Calculated properties

unsupported 3-cation-layer (111) slab cleaved from ferroelectric o-Hf0.5Zr0.5O2 (Pca21), polar c axis, layer-by-layer Hf/Zr ordering, OH⁻ and H⁺ adsorbed on the positive and negative faces respectively, each at 1 per 45 Å² | r2SCAN+rVV10 (remark: not checked against measurements) | mean bond length of O bound to 2 cations (at the polarization's positive face): 2.02 Å | mean Bader charge of O bound to 2 cations (at the polarization's positive face): -1.28 e | mean bond length of O bound to 3 cations (at the polarization's positive face): 2.17 Å | mean Bader charge of O bound to 3 cations (at the polarization's positive face): -1.33 e | mean bond length of O bound to 4 cations (at the polarization's positive face): 2.19 Å | mean Bader charge of O bound to 4 cations (at the polarization's positive face): -1.35 e
bare W(110), reaction HfCp(NMe2)3 → Hf(C5H5)(NMe2)2* + NMe2* (HfCp(NMe2)3 = (cyclopentadienyl)tris(dimethylamido)hafnium) at a full inhibitor layer of pyridine (bound by pyridine → C5H4N* + ½ H2; 4.7 per nm²), less one molecule per cell,, 1.48 nm² cell, gas at 10 Pa | transition-state theory on rev-vdW-DF2//r2SCAN+rVV10 (remark: not checked against measurements; a structure isn't fully relaxed; from a constrained structure, not a true saddle; the final products' energy is unknown; the inhibitors move aside, over an unknown barrier; with estimated vibrations) | log10 of the net rate per site in s⁻¹, ignoring competing reactions (150 °C): -35.2 | log10 of the net rate per site in s⁻¹, ignoring competing reactions (250 °C): -29.9 | log10 of the net rate per site in s⁻¹, ignoring competing reactions (350 °C): -26.2
Rh(CH2CHCH2)2 on the (111) surface of rhodium | rev-vdW-DF2 (remark: this method missed its lab check) | formation energy (against Rh(s), CH4(g) and H2(g)): 4.95 eV
O(2×2)/Ru(0001) surface with hcp-site O at 1/4 ML coverage, C atom (bonded to 2 H and 2 C; one of 2 alike) of intact adsorbed trimethyl(pyrrolidino)silane, adsorbate coverage of 0.99 per nm² | r2SCAN on r2SCAN+rVV10 geometries | Bader charge of C (ground state): 0.01 e | Bader charge of C (with the core hole, counting its charge): -1.06 e | adsorbate's gain of Bader electrons with the core hole (which overstates the charge transfer): 0.37
amorphous In-Ga-Zn oxide (In:Ga:Zn = 4:2:3), In atom (bonded to 5 O and 1 H; to 6 O without the defect; 2.05 Å from the defect) at an O vacancy holding one H (charge +1; as H on metal; the missing O was bonded to 3 In; nearest metals In at 2.0 Å, In at 2.2 Å, In at 2.2 Å, Ga at 3.0 Å and Zn at 3.1 Å) | HSE06 on r2SCAN geometries (remark: such values missed their lab check, which had only other elements; a learned potential made the glass) | quadrupole coupling C_Q of ¹¹⁵In: -308 MHz
orthorhombic RhSi (rhodium monosilicide) (Pnma, #62), suspended (001)-oriented film, 0.64 nm in thickness,, 8 atomic planes, Si termination top and bottom, bulk-truncated d12(Si–Rh) = 0.93 Å, 300 K, I ∥ [010] | DFT (r2SCAN) (remark: not checked against measurements) | ballistic conductance per width (Fermi level shifted by -0.2 eV): 6.29 G₀/nm | ballistic conductance per width (Fermi level shifted by -0.1 eV): 5.91 G₀/nm | ballistic conductance per width (Fermi level shifted by +0.1 eV): 3.79 G₀/nm | ballistic conductance per width (Fermi level shifted by +0.2 eV): 4.91 G₀/nm
clean Si0.75Ge0.25(001)-2×1, gain peak (mostly the Si-H stretch of SiH bonded to Ge and two Si) in the infrared difference spectrum (after less before, reacting groups only, field normal to the surface, 20 cm-1 line width) of the step SiH2Cl2(g) → SiHCl2* + H* (at the two atoms of one dimer (bare Si and bare Si)), in-plane cell area of 2.4 nm² | r2SCAN+rVV10 (remark: not checked against measurements; this method's intensities are noisy on Si and Ge, and weak ones by twofold or more; the product may have lower forms) | infrared intensity gained (per cell, as that of one line of the same height): 7.3 km/mol
P42/nmc HfO2 containing 6.25 cation% W and compensating cation vacancies on 3.12% of the cation sites, σ = 0, single SQS configuration, Hf29W2O64 | DFT (LDA) (remark: not checked against measurements; the tetragonal cell is distorted, and is tetragonal only on average) | shortest edge of the pseudocubic cell: 5.012 Å | middle edge of the pseudocubic cell: 5.026 Å | longest edge of the pseudocubic cell: 5.148 Å
InGaZnO4 (amorphous), In atom (bonded to 5 O; 2.57 Å from the defect) at interstitial H (charge +1; as a hydroxyl; nearest metals Ga at 2.4 Å, In at 2.6 Å, Ga at 2.8 Å, Ga at 2.9 Å and Zn at 3.0 Å) | LAK on r2SCAN geometries (remark: such values missed their lab check, which had only other elements; a learned potential made the glass; includes a lasting rearrangement of the glass) | quadrupole coupling C_Q of ¹¹⁵In: -275 MHz
free pair of neutral rhodium and bismuth atoms, pair potential normalized to the Coulomb repulsion of the bare nuclei, lowest electronic state obtained | scalar-relativistic r2SCAN (remark: not checked against measurements) | screening function (0.9 Å apart): 0.00836 | screening function (1 Å apart): 0.00592 | screening function (1.1 Å apart): 0.00422
β-gallium sesquioxide, Ga–Al complex (Ga_i–Al_Ga), charge +1, at a 4-fold site of Ga, Cs symmetry, local vibrational mode: the only one | PBEsol at r2SCAN's lattice (remark: its lab check passed, but had no case like this; the structure may be metastable in r2SCAN) | harmonic wavenumber: 874 cm-1
a shorted capacitor of wurtzite Zn0.67Mg0.33O (0001) between N-ended NbN(111) electrodes, 8 cation planes thick, ordered alloy with zigzag chains of the rarer cation, rock-salt NbN strained to fit the film, abrupt single-domain model, planes counted from the interface that the polarization points away from | r2SCAN+rVV10 (remark: not checked against measurements; an electrode reconstructed) | density of states at the Fermi level in cation plane 1: 0.0018 per eV per cation | density of states at the Fermi level in cation plane 2: 8e-05 per eV per cation | density of states at the Fermi level in cation plane 3: 1.2e-05 per eV per cation | density of states at the Fermi level in cation plane 4: 3.7e-06 per eV per cation | density of states at the Fermi level in cation plane 5: 6.8e-06 per eV per cation | density of states at the Fermi level in cation plane 6: 6.1e-05 per eV per cation
clean Co(0001) compared with amorphous HfO2 with an OH density of 6.7 nm⁻², initial uptake of MoO2Cl2 after the inhibitor 3-hexyne (100 Pa; a layer with a one-molecule gap in each cell wherever it stays), precursor pressure of 10 Pa | transition-state theory on optB88-vdW//r2SCAN+rVV10 (no better than guessing on published processes) (remark: r2SCAN+rVV10 missed its lab check on sticking probabilities; first steps on ideal surfaces, not a film's selectivity; one patch of a glass that a learned potential made; the limits are for a further step that takes 1 s or no time; this approach missed its lab check on selectivity; uptake on Co(0001) may be too high) | lower limit of log10 of the uptake rate on Co(0001) over that on HfO2 (550 °C): -2.9 | upper limit of log10 of the uptake rate on Co(0001) over that on HfO2 (550 °C): 0.1
precursor complex in the gas-phase ligand metathesis of IrF6 with AlCl3 giving IrClF5 and AlCl2F, quartet electronic state | ωB97X-D3(BJ) | entropy at 298 K and 1 bar relative to the separated reactants: -138.3 J/(mol K) | F-Al distance (additional bond between the two reactants): 1.87 Å | F-Al Mayer bond order (additional bond between the two reactants): 0.58 | total Hirshfeld charge on the first reactant's atoms: -0.15 e | net spin population on the first reactant's atoms: 2.00
wurtzite aluminium nitride (P6_3mc, #186), Al-site Ge (GeAl), defects of charge -1 at 1×10²⁰ cm⁻³, 300 K, single-mode relaxation time approximation, no scattering by free electrons or holes | r2SCAN + T-matrix and Boltzmann transport (remark: this method missed its lab check on dopants that give free carriers; the defect's scattering is probably a little low) | phonon frequency (below which 50% of the heat is carried): 5.6 THz | phonon mean free path (below which 50% of the heat is carried): 59 nm
reaction CN* → C* + N* on Al-terminated γ-TiAl(110) | r2SCAN+rVV10//rev-vdW-DF2 (remark: not checked against measurements; the slab's lower magnetic state isn't used) | reaction energy (each species adsorbed separately): -1.60 eV
Si(100)-(2×1), with one NH2 and one H on each dimer, and every NH2 on the same side of the row, full inhibitor layer of butanethiol (bound by BuSH + NH2* → C4H9S* + NH3), 1.18 nm² cell, 3.4 molecules per nm² | r2SCAN+rVV10 (remark: this method missed its lab check on layers' densities and losses; this layer may not form) | mean reaction energy per molecule: -0.59 eV | reaction energy of putting back the most weakly held molecule: -0.51 eV
cubic LuTl3 (Pm-3m, #221), r2SCAN-relaxed structure | r2SCAN + spin-orbit coupling + Boltzmann transport with a constant mean free path (remark: the same calculation in r2SCAN missed its lab check) | apparent carrier density from the size of the mean Hall coefficient at 295 K: 51.7 ×10²² cm⁻³ | Hall mobility at 295 K per nm of mean free path: 0.0986 cm²/(V s)
Pd2Sn (Pnma), r2SCAN structure, axes b < a < c | DFT (PBEsol) | mean Fermi velocity: 6.47 ×10⁵ m/s
cubic Ge (germanium) (Fd-3m, #227), substitutional As on the Ge site at the (111) intrinsic stacking fault, charge state +1 | DFT (r2SCAN) (remark: not checked against measurements) | segregation energy (on the site nearest the fault plane, negative if bound): -0.032 eV
the gas-phase reaction HfCl3(NEt2) → HfCl2(NEt2) + Cl | a collision-limit estimate on r2SCAN-D4//PBE0-D3(BJ) (remark: not checked against measurements) | log10 of an upper bound on the high-pressure rate constant in s⁻¹ (200 °C): -39.4 | log10 of an upper bound on the high-pressure rate constant in s⁻¹ (300 °C): -29.5 | log10 of an upper bound on the high-pressure rate constant in s⁻¹ (400 °C): -22.6
F-43m SiGe containing 8.7×10²⁰ cm⁻³ of B_Si defects (3.7% of Si sites), ordered-alloy model without spin-orbit coupling, periodic arrangement of neutral dopant atoms, undoped bulk r2SCAN cell dimensions | HSE06 on r2SCAN geometries (remark: not checked against measurements) | Fermi level below the valence band edge (undoped host with as many holes in rigid bands): 0.323 eV | density of states at the Fermi level (undoped host with as many holes in rigid bands): 4.3e+21 per eV per cm³
an isolated pair of neutral Cd and Hf atoms, lowest electronic state found, relative to the separate atoms | scalar-relativistic LDA (remark: not checked against measurements; lacks spin-orbit coupling, which matters here) | interaction energy (1.8 Å apart): 8.877 eV | interaction energy (2 Å apart): 3.553 eV | interaction energy (2.2 Å apart): 1.011 eV | interaction energy (2.4 Å apart): -0.156 eV | interaction energy (2.6 Å apart): -0.626 eV | interaction energy (2.8 Å apart): -0.749 eV
interstitial O near the a-Al2O3/a-InGaZn4O7 interface, amorphous InGaZn4O7 layer, 2.5 Å away from interface 2, bonded to 3 indium atom(s) when the charge is 0 and 3 when it is -2 | TASK (remark: one site in one model; a metastable level in HSE06; the defect moves or rebonds away from this site; the same calculation in HSE06 missed its lab check) | transition level above valence band of amorphous InGaZn4O7 (0/-1): 1.13 eV